Calculated properties

the reaction NH3* → NH2* + H* on Mo(110) precovered with 12.5 CO per nm², 1.12 nm² cell by rev-vdW-DF2 (remark: this method missed its lab check on clean surfaces' barriers) → barrier height from the adsorbed reactant to the transition state 1.12 eV, transition-state destabilisation relative to the clean surface, both energies referenced to the gas (positive = less stable) 0.47 eV
*RuO$_3$ → *RuO$_2$ + *O on Ru(0001) predosed with oxygen to 9.8 atoms nm⁻², cell cross-section 1.02 nm^2 by rev-vdW-DF2 (remark: this method missed its lab check on clean surfaces' barriers) → barrier height from the adsorbed reactant to the transition state 0.46 eV, reverse activation barrier from the separately adsorbed products 0.72 eV, transition-state destabilisation relative to the clean surface, both energies referenced to the gas (positive = less stable) 1.76 eV
I atom transfer from adsorbed SiClI$_2$ to the Si-terminated C54-TiSi$_2$(111) surface, leaving SiClI* by r²SCAN+rVV10//rev-vdW-DF2 (remark: the same calculation in rev-vdW-DF2 missed its lab check) → barrier height from the adsorbed reactant to the transition state 0.10 eV
bond scission in NH$_2$* yielding NH* + H* on hexagonal MoSi$_2$(10$\bar{1}$1) terminated by Si atoms by r²SCAN+rVV10//rev-vdW-DF2 (remark: the same calculation in rev-vdW-DF2 missed its lab check) → barrier height from the adsorbed reactant to the transition state 1.52 eV